{"compound": "YCo2BeSi", "space_group": "No. 123", "method": "GGA-PBEsol", "logarithmic average phonon frequency ω_log [meV]": 23.5, "product λ⟨ω²⟩ of EPC constant and mean square phonon frequency [meV²]": 280}
{"compound": "ZrBi2", "space_group": "I4/mcm", "method": "GGA-PBEsol", "logarithmic average phonon frequency ω_log [meV]": 10.7, "product λ⟨ω²⟩ of EPC constant and mean square phonon frequency [meV²]": 33}
{"compound": "Zr4CuGe", "space_group": "I422", "method": "GGA-PBEsol", "logarithmic average phonon frequency ω_log [meV]": 14.3, "London penetration depth λ_L in the clean limit [nm]": 83, "intrinsic coherence length ξ_0 [nm]": 50, "relative spread of the superconducting gap Δ_k across the Fermi surface [%]": 36, "product λ⟨ω²⟩ of EPC constant and mean square phonon frequency [meV²]": 184}
{"compound": "La3Lu", "space_group": "No. 221", "method": "GGA-PBEsol", "logarithmic average phonon frequency ω_log [meV]": 7.7, "London penetration depth λ_L in the clean limit [nm]": 63, "intrinsic coherence length ξ_0 [nm]": 60, "relative spread of the superconducting gap Δ_k across the Fermi surface [%]": 24, "product λ⟨ω²⟩ of EPC constant and mean square phonon frequency [meV²]": 65}
{"compound": "LuNiPb", "space_group": "No. 216", "method": "GGA-PBEsol", "logarithmic average phonon frequency ω_log [meV]": 10.7, "London penetration depth λ_L in the clean limit [nm]": 62, "intrinsic coherence length ξ_0 [nm]": 207, "relative spread of the superconducting gap Δ_k across the Fermi surface [%]": 31, "product λ⟨ω²⟩ of EPC constant and mean square phonon frequency [meV²]": 109}
{"compound": "InPb2Sn2", "space_group": "No. 139", "method": "GGA-PBEsol", "logarithmic average phonon frequency ω_log [meV]": 5.1, "London penetration depth λ_L in the clean limit [nm]": 35, "intrinsic coherence length ξ_0 [nm]": 96, "relative spread of the superconducting gap Δ_k across the Fermi surface [%]": 36, "product λ⟨ω²⟩ of EPC constant and mean square phonon frequency [meV²]": 60}
{"compound": "CaLa5Sn2", "space_group": "I4/mmm", "method": "GGA-PBEsol", "logarithmic average phonon frequency ω_log [meV]": 8.3, "London penetration depth λ_L in the clean limit [nm]": 81, "intrinsic coherence length ξ_0 [nm]": 73, "relative spread of the superconducting gap Δ_k across the Fermi surface [%]": 35, "product λ⟨ω²⟩ of EPC constant and mean square phonon frequency [meV²]": 68}
{"compound": "Hf2Nb5Pt", "space_group": "No. 123", "method": "GGA-PBEsol", "logarithmic average phonon frequency ω_log [meV]": 14.6, "London penetration depth λ_L in the clean limit [nm]": 48, "intrinsic coherence length ξ_0 [nm]": 54, "relative spread of the superconducting gap Δ_k across the Fermi surface [%]": 51, "product λ⟨ω²⟩ of EPC constant and mean square phonon frequency [meV²]": 243}